alpha-quartz O2Si, V_Si, charge state -1, total spin 1/2, approximate point group C1 | PBEsol on HSE06 geometries (remark: this charge is never the stable one) | net spin magnetization summed over all O sites 0.99 electrons | net spin magnetization summed over all Si sites 0.01 electrons
the reaction cyclo[C(CHC)CH(O)CHCHCHCH]* + O* → cyclo[C(CHC)CH(O)CHCCHCH]* + OH* on Ru(10-11) | optB88-vdW//rev-vdW-DF2 (remark: the same calculation in rev-vdW-DF2 missed its lab check) | Ea relative to separately adsorbed reactants 1.55 eV
chlorinated monoclinic HfO2(-111), with 2.3 terminal Cl and 6.9 bridging Cl per nm², etch step *HfCl3 + HCl(g) → *HfCl3-Cl + H (on 1 O) (HCl splitting its H-Cl bond), 1.31 nm² cell | rev-vdW-DF2//r2SCAN+rVV10 (remark: not checked against measurements; includes the strain of a crowded layer) | activation energy Ea, referenced to the adsorbed state 1.43 eV | energy of the transition state relative to the isolated reactants 1.17 eV | reverse barrier 0.22 eV | overall activation energy, taken as the largest climb from any state to a later one 1.43 eV
diamond cubic Si, H_Si, net charge +1, off-centre H in the optimised geometry, akin to an interstitial with an adjacent vacancy, scattering by mobile carriers omitted | PBEsol (partly with r2SCAN force constants) + T-matrix and Boltzmann transport (remark: the same calculation in r2SCAN missed its lab check on dopants that give free carriers; from a small supercell, whose images affect the defect strongly; rough, as an atom is too loosely held to be harmonic; sensitive to a small gap between the defect's levels) | number density of defects degrading the 300 K lattice thermal conductivity by 10% 5.7e+17 cm^-3 | number density of defects degrading the 300 K lattice thermal conductivity by 50% 1.6e+19 cm^-3
rock-salt MgO, Sc_Mg, 1E20 defects/cc, defect charge +1, free-carrier scattering off | r2SCAN + T-matrix and Boltzmann transport (remark: this method missed its lab check on dopants that give free carriers; the defect's scattering is probably a little low) | average phonon-defect relaxation rate 1/τ at 2 THz, force-constant change only 0.050 ns⁻¹ | average phonon-defect relaxation rate 1/τ at 3 THz, force-constant change only 0.23 ns⁻¹ | average phonon-defect relaxation rate 1/τ at 4 THz, force-constant change only 0.74 ns⁻¹ | average phonon-defect relaxation rate 1/τ at 6 THz, force-constant change only 3.4 ns⁻¹ | average phonon-defect relaxation rate 1/τ at 8 THz, force-constant change only 21 ns⁻¹ | average phonon-defect relaxation rate 1/τ at 12 THz, force-constant change only 120 ns⁻¹
WCl6 on the Si-terminated tetragonal WSi2(112) surface at an initial W coverage of 18.5 atoms/nm², slab area 1.24 × 10⁻¹⁴ cm² per cell | RPBE//rev-vdW-DF2 (remark: the same calculation in rev-vdW-DF2 missed its lab check on clean surfaces; an adsorbed state may be short-lived; it may split as it lands; the layer is metastable) | adsorption energy E_ads (negative = bound) -4.04 eV
Si2Zr [Cmcm], off-center Ni on the Zr site | DFT-PBEsol (remark: not checked against measurements) | defect formation energy relative to the lowest-energy Ni site at the Zr-rich limit where a native defect becomes spontaneous 4.09 eV | defect formation energy relative to the lowest-energy Ni site at the Si-rich limit where a native defect becomes spontaneous 0.00 eV | formation energy above that of the most favorable Ni site, for chemical potentials at the middle of their allowed range 1.35 eV
4H-CSi [P63mc], Fe_i, 4H host, defect charge +2 | hybrid DFT (HSE06) | d(Fe–Si) for the 3 closest Si atoms 2.10 Å | stretching force constant between iron and each of its 3 nearest silicon atoms 13.5 eV/Å² | d(Fe–C) for the 3 closest C atoms 2.11 Å | stretching force constant between iron and each of its 3 nearest carbon atoms 6.3 eV/Å² | iron–carbon separation for the 4th to 6th closest neighbouring carbon atoms 2.17 Å | bond-stretching force constant k between Fe and its 4th through 6th closest C atoms 4.1 eV/Å²
TiH(NH)F* on N/Ti-terminated TiN(100) | rev-vdW-DF2 | r(Ti–H) within the adsorbate 1.79 Å | r(Ti–N) within the adsorbate 1.82 Å | r(N–H) within the adsorbate 1.02 Å
Hf(cyclo[CCHCHCHCH])Cl3 adsorbed on Si-terminated HfSi(210) (axes b < c < a) | RPBE//rev-vdW-DF2 (remark: the same calculation in rev-vdW-DF2 missed its lab check) | energy of formation from Hf(s), CH4(g), HCl(g) and H2(g) 1.40 eV
monoclinic O2Zr [P21/c], Cd_Zr | hybrid DFT (HSE06) (remark: this charge state isn't settled) | nearest-neighbour distance dNN of Cd (neighbour: O), charge +2 2.13 Å | distance of the Cd atom from the lattice site, charge +2 0.26 Å | nearest-neighbour distance dNN of Cd (neighbour: O), charge +1 2.21 Å | distance of the Cd atom from the lattice site, charge +1 0.32 Å | nearest-neighbour distance dNN of Cd (neighbour: O), charge 0 2.17 Å | distance of the Cd atom from the lattice site, charge 0 0.21 Å
low-density non-crystalline InGaZnO4 (mass density 5.53 g/cm³), O atom (bonded to 2 In and 1 Zn at 1.96 to 2.04 Å), quenched sample no. 1, free of defects | r2SCAN with semicore states (remark: such values missed their lab check; a learned potential made the glass) | ¹⁷O quadrupole coupling C_Q (eQV_zz/h) 4.59 MHz
amorphous mixed oxide of indium, gallium and zinc in the atomic proportions 3:1:1, In atom (bonded to 5 O at 2.06 to 2.19 Å), quenched sample no. 3, free of defects | r2SCAN with semicore states (remark: such values missed their lab check, which had only other elements; a learned potential made the glass) | ¹¹⁵In nuclear quadrupole coupling constant (C_Q) 107 MHz
reaction of adsorbed Ru(CH3)Cl(CO)3 with adsorbed H to form adsorbed RuCl(CO)3 and adsorbed CH4 on the Al-terminated (100) facet of RuAl | rev-vdW-DF2 | d(Ru–C) at the transition state for the bond being cleaved 2.32 Å | C···H distance in the TS geometry (bond making) 1.67 Å | ν‡ (magnitude of the imaginary frequency, fixed slab) 885 1/cm | transition-state net Bader charge of the adsorbate -2.65 e | ZPE difference between transition state and initial state -0.01 eV
the gas-phase dissociative electron attachment e⁻ + Zn(OAc) → Zn + OAc⁻ | ωB97M-V//ωB97X-D3(BJ) (remark: not checked against measurements) | thermochemical reaction threshold ΔE(0 K) -1.14 eV
gas-phase dissociative electron attachment e⁻ + CuCp(OH2) → Cu(OH2) + Cp⁻ | r2SCAN-D4//ωB97X-D3(BJ) (remark: not checked against measurements) | thermochemical reaction threshold ΔE(0 K) 1.24 eV
AsB [F-43m], perfect a/2⟨110⟩ edge dislocation with a ⟨110⟩ line on {001}, Burgers vector 1/2⟨110⟩, line along ⟨110⟩, glide plane (001), core structure: 5/7 ring, dipole array with cores 16 Å apart | HSE06 on r2SCAN geometries (remark: not checked against measurements; the crystal between the cell's cores is strongly sheared) | dislocation line energy (core + elastic), average of the As and B cores 1.769 eV/Å
amorphous In-Ga-Zn oxide (In:Ga:Zn = 2:1:2), In atom (bonded to 6 O at 2.01 to 2.48 Å), defect-free, quenched sample 4 | HSE06 on r2SCAN geometries (remark: such values missed their lab check, which had only other elements; a learned potential made the glass) | ¹¹⁵In nuclear quadrupole coupling constant (C_Q) -392 MHz
SiH4 adsorbed on GaN(10-10), with one F on each top Ga and one H on each top N, coverage 1.01 per nm², intact | rev-vdW-DF2//r2SCAN+rVV10 (remark: not checked against measurements) | adsorption energy (negative if bound) -0.28 eV
CNH(ads) → CN(ads) + H(ads) on Si-terminated RhSi(011) (MnP type, axes b < a < c) | harmonic transition-state theory on r2SCAN+rVV10//rev-vdW-DF2 (remark: the same calculation in rev-vdW-DF2 missed its lab check on barriers) | log10 of the forward rate coefficient in s⁻¹ at 200 °C 6.5 | log10 of the forward rate coefficient in s⁻¹ at 300 °C 7.8 | log10 of the forward rate coefficient in s⁻¹ at 400 °C 8.8 | log10 of the reverse rate constant in s⁻¹ at 300 °C, per site at unit coverages 3.9
SiN(CH3)2 on the Mo/Si-terminated (110) surface of tetragonal MoSi2 | rev-vdW-DF2 | shortest N-Mo distance (adsorbate N, surface Mo) 2.28 Å | shortest silicon-silicon bond from adsorbate to surface 2.33 Å | shortest Si-Mo distance (adsorbate Si, surface Mo) 2.80 Å | r(C–N) within the adsorbate 1.48 Å | r(N–Si) within the adsorbate 1.89 Å
Ir(111) with one fcc-bound O atom per four top-layer Ir atoms (2×2 periodicity), C atom (in C4H10AlO; bonded to H, O and 2 C) of reacted AlMe2(OiPr) (split into C4H10AlO (on Ir and O) and CH3 (on O)), at a coverage of 0.98/nm² | r2SCAN+rVV10 (remark: other products may be lower) | carbon–hydrogen bond length 1.10 Å | carbon–oxygen bond length 1.44 Å | smallest bond length d(C–C) 1.51 Å | longest C–C bond length 1.52 Å | vertical distance above the highest heavy atom of the adsorbate-free surface 2.1 Å
the reaction MoI2* + H* → MoI* + HI* on Mo(111) | RPBE//rev-vdW-DF2 (remark: a much lower path may exist; no saddle was found on the path) | peak energy of the proposed reaction pathway with respect to the separately adsorbed reactants 2.83 eV
hydroxylated α-Al2O3(0001) with 15.3 bridging OH/nm², reaction O-H* + SiH(NMe2)3 → O-SiH(NMe2)2* + HNMe2 (first ligand exchange), slab model with a 1.37 nm² lateral cell | ωB97M-V//r2SCAN+rVV10 (remark: r2SCAN+rVV10 missed its lab check on barriers; a more strongly bound state lies off this path) | Ea (relative to the adsorbed state) 1.38 eV | maximum uphill energy along the full pathway through desorption, from any state to any later one 1.38 eV
polar orthorhombic (Pca21) ZrO2 with Bi on 6.25% of the cation sites and compensating vacancies on 1.56% of the O sites, zero external stress, single Zr30Bi2O63 SQS cell, concerted ferroelectric switching via tetragonal geometry | HSE06 on r2SCAN+rVV10 geometries | theoretical band gap (at the transition state) 3.51 eV
N on O's site in amorphous In-Ga-Zn oxide (In:Ga:Zn = 1:2:1), at an O site originally bonded to Ga at 1.84 Å, Ga at 1.87 Å, Zn at 2.33 Å, Fermi level at the conduction band minimum, against ½N2 and ½O2 | DFT (r2SCAN) (remark: a learned potential made the glass; not checked against measurements, and a related check on crystals missed; one site in one model) | ΔEf (charge +1) 5.44 eV | ΔEf (charge -1) 3.96 eV
antipolar orthorhombic (Pbca) HfO2 with Al on 6.25% of the cation sites and compensating vacancies on 1.56% of the O sites, with the dopants filling adjacent cation planes in turn, normal to the polar phase's c axis, Hf30Al2O63 supercell, zero stress | DFT (r2SCAN) (remark: not checked against measurements) | energy referenced to the polar Pca21 structure -0.1 meV per formula unit
an adlayer of atomic Si on Si/Ti-terminated C54-TiSi2(131) (axes a < b < c), 1.11 nm² cell | rev-vdW-DF2 (remark: not checked against measurements; lies above a mixture of thinner and denser layers in rev-vdW-DF2) | mean reaction energy per adsorbate for forming the adlayer from SiH4(g) and H2(g), at 3.6 nm⁻² -0.59 eV | mean reaction energy per adsorbate for forming the adlayer from SiH4(g) and H2(g), at 5.4 nm⁻² -0.47 eV
CsCl-type BeNi | DFT-PBEsol (remark: not checked against measurements; the lattice has imaginary phonons at 295 K in one or more functionals) | ρλ at constant λ 7.16 ×10⁻¹⁶ Ω m²
layered hexagonal (held flat) GaN with La on 16.7% of the cation sites, clamped to the wurtzite phase's (0001) plane at +1% biaxial strain, one quasi-random Ga40La8N48 cell | r2SCAN+rVV10 (remark: not checked against measurements) | ΔE relative to the wurtzite film 422.4 meV per formula unit
gas-phase dissociation SiMe2(iPr) → SiMe2 + iPr | B2GP-PLYP-D3(BJ)//ωB97X-D3(BJ) (remark: not checked against measurements) | 0 K bond dissociation energy 2.38 eV
amorphous mixed oxide of indium, gallium and zinc in the atomic proportions 2:1:3, O atom (bonded to 2 In and 2 Zn; 3.35 Å from the defect) at interstitial H (charge -1; as H on metal; nearest metals Ga at 1.6 Å, Ga at 2.0 Å, Zn at 2.6 Å, Zn at 3.1 Å and In at 3.3 Å) | HSE06 on r2SCAN geometries (remark: such values missed their lab check; a learned potential made the glass; usually not the lowest form at this charge) | ¹⁷O quadrupole coupling C_Q (eQV_zz/h) -3.61 MHz